tetragonal Pt2AuZn5 in I4/mmm was studied in r2SCAN meta-GGA, where its imaginary part of the interband dielectric function at 0.5 eV equals 80, its imaginary part of the interband dielectric function at 0.75 eV equals 41, its imaginary part of the interband dielectric function at 1 eV equals 27, its imaginary part of the interband dielectric function at 1.25 eV equals 30, its imaginary part of the interband dielectric function at 1.5 eV equals 18 and its imaginary part of the interband dielectric function at 2 eV equals 8.3.